DFT results

With PBEsol+D3, we obtain for the (100) facet of InCdCsP₂ (C2/m, #12) (film thickness 20.5 Å) an electron affinity of 2.96 eV.

Calculations on the (11-20) surface of CaMg2AsSb (P3m1) (6.7 Å film) with r2SCAN+rVV10 yield an electron affinity of 3.41 eV.

Calculations on bismuth substituting for silicon (Bi_Si) in Zn₂SiO₄-V (substituted fraction x = 1/4) with r2SCAN+D3(BJ) yield an energy of substitution of 6.98 eV.

With PBEsol, we obtain for Cr3Si4 (I4/mmm) an electronic density of states near the Fermi level (within about 0.2 eV) of 0.384 states/eV per atom, a Hill-averaged shear modulus GH of 163.2 GPa, a Young's modulus E in the Hill approximation of 391.8 GPa, an elastic stiffness constant C11 of 339.8 GPa, an elastic stiffness constant C12 of 163.8 GPa and an elastic stiffness constant C13 of 129.8 GPa.

Calculations on GaAlFe₆Si₄ (P6/mmm, #191) with r2SCAN yield a net magnetic moment μ of 0.81 μ_B/atom.

Calculations on Mo₂WSSe₅ (Cm, #8) with PET-OMAD-S+D3(BJ) (machine-learned potential) yield an enthalpy of formation of -0.73 eV/atom.

With SevenNet-l3i5 (machine-learned potential), we obtain for arsenic substituting for phosphorus (As_P) (6-fold site) in ordered InP₀.₅Sb₀.₅ (P1̄, #2) (substituted fraction x = 1/9) an energy of substitution of -0.09 eV.

With r2SCAN, we obtain for a neutral In interstitial in Sc6In2O (Fm-3m) (36-atom cell, from the pure elements) a formation enthalpy of 2.69 eV.

Calculations on Zn₃Cd₄MgS₈ (P3m1, #156) with DD-r2SCANH yield a calculated largest eigenvalue gap in the neighborhood of the Fermi level of 2.784 eV and a calculated energy separation between the highest filled and lowest empty states of 2.784 eV.

With HSE06, we obtain for Ga substituting for Zn (site 4 of 4) in Zn4STe3 (P3m1) (1 in 16) a calculated energy separation between the highest filled and lowest empty states of 0.000 eV.

With LDA, we obtain for the (010) surface of InAl3Sb4 (Cm) (4.4 Å film) a valence band maximum below the vacuum level of 5.13 eV.

With rev-vdW-DF2, we obtain for the (110) facet of Al₅CuIr₄ (P4/mmm, #123) (film thickness 4.2 Å) (remark: doubtful: it includes the strain energy of another functional's geometry) a surface energy σ of 2.12 J m-2.